DFT results

Within r²SCAN+SOC, p-type conduction in F1 O3 Se1 Y1 in P2₁/m is found to have a thermoelectric power at 300 K and a carrier density of 1e+18 cm⁻³ of 675 μV/K, a thermoelectric power at 300 K and a carrier density of 1e+19 cm⁻³ of 477 μV/K, a thermoelectric power at 300 K and a carrier density of 1e+20 cm⁻³ of 281 μV/K and a thermoelectric power at 300 K and a carrier density of 1e+21 cm⁻³ of 108 μV/K.
P-type conduction in Au2 Ba1 F8 in I-4 was studied in r²SCAN+SOC (remark: The holes are so heavy that they may hop rather than move in bands, which the calculation assumes), where its thermoelectric power at 300 K and a carrier density of 1e+18 cm⁻³ equals 783 μV/K, its thermoelectric power at 300 K and a carrier density of 1e+19 cm⁻³ equals 585 μV/K, its thermoelectric power at 300 K and a carrier density of 1e+20 cm⁻³ equals 386 μV/K and its thermoelectric power at 300 K and a carrier density of 1e+21 cm⁻³ equals 186 μV/K.
Within HSE06+SOC, negative charge carriers (e⁻) in B2 Mg2 O5 in P-1 is found to have a thermoelectric power at 300 K and a carrier density of 1e+18 cm⁻³ of -401 μV/K, a thermoelectric power at 300 K and a carrier density of 1e+19 cm⁻³ of -210 μV/K and a thermoelectric power at 300 K and a carrier density of 1e+20 cm⁻³ of -66 μV/K.
P-type conduction in Cs2 Pd1 Sb2 in Cmcm was studied in r²SCAN+SOC (remark: The undoped crystal's own electrons and holes change the coefficient by 10 μV/K or more up to 10¹⁹ per cm³ at 900 K, and the second set's often at heavier doping and lower temperature too. Those values, of which some even have their sign reversed, hang on the gap, and on giving electrons and holes the same relaxation time. HSE06 gives these bands a gap of 1.23 eV), where its thermoelectric power at 300 K and a carrier density of 1e+18 cm⁻³ equals 645 μV/K, its thermoelectric power at 300 K and a carrier density of 1e+19 cm⁻³ equals 448 μV/K, its thermoelectric power at 300 K and a carrier density of 1e+20 cm⁻³ equals 255 μV/K and its thermoelectric power at 300 K and a carrier density of 1e+21 cm⁻³ equals 92 μV/K.